DFT results

- monoclinic AuAgBr3Cl (No. 5): hybrid DFT (HSE06) calculated VBM–CBM gap 1.43 eV
- tetragonal Ag2RbAsS4 (No. 121): hybrid DFT (HSE06) calculated VBM–CBM gap 1.76 eV
- tetragonal Rb2O (No. 87): r2SCAN+rVV10 calculated VBM–CBM gap 0.00 eV
- YTa2B6 (P6/mmm): DFT (PBE) calculated VBM–CBM gap 0.00 eV
- tetragonal YbOBr (No. 129): r2SCAN+rVV10 calculated VBM–CBM gap 0.28 eV
- hexagonal Ga2Pd6Si (No. 189): DFT (PBE) calculated VBM–CBM gap 0.00 eV
- LiAuS (Cmcm): HSE06+D3 calculated VBM–CBM gap 2.30 eV
- monoclinic Mn2Ca3O5 (No. 12): r2SCAN+U calculated VBM–CBM gap 3.24 eV
- orthorhombic Sn2InK (No. 19): hybrid DFT (HSE06) calculated VBM–CBM gap 0.67 eV
- NaAsTe2 (Cc): hybrid DFT (HSE06) calculated VBM–CBM gap 1.16 eV
- CuTiF6 (P-1): r2SCAN+U calculated VBM–CBM gap 1.19 eV
- cubic RbClO4Ne (No. 216): DD-r2SCANH with spin-orbit coupling calculated VBM–CBM gap 11.09 eV
- Al3AsP2 (Cmc21): DD-RSH-CAM with spin-orbit coupling calculated VBM–CBM gap 2.69 eV
- Tl2BaTe2 (R-3m): hybrid DFT (HSE06) calculated VBM–CBM gap 1.78 eV
- NaMoO2 (P-1): DD-r2SCANH with spin-orbit coupling calculated VBM–CBM gap 1.92 eV
- LiAlSiS4 (Pc): r2SCAN+rVV10 calculated VBM–CBM gap 3.80 eV
- rhombohedral TiBeLa2O6 (No. 148): hybrid DFT (HSE06) calculated VBM–CBM gap 4.79 eV
- Li2ReO3 (C2/m): DFT (r2SCAN) calculated VBM–CBM gap 1.11 eV
- monoclinic AuSiAs (No. 9): hybrid DFT (HSE06) calculated VBM–CBM gap 0.75 eV
- monoclinic AgKF4 (No. 12): hybrid DFT (HSE06) calculated VBM–CBM gap 3.96 eV
- monoclinic Ir2SrO6 (No. 11): DFT (PBE) calculated VBM–CBM gap 0.00 eV
- MoMn2B4 (Immm): DFT (r2SCAN) calculated VBM–CBM gap 0.00 eV
- black orthorhombic PbCsI3: hybrid DFT (HSE06) calculated VBM–CBM gap 2.32 eV
- rhombohedral IrNaTe2 (No. 166): hybrid DFT (HSE06) calculated VBM–CBM gap 1.27 eV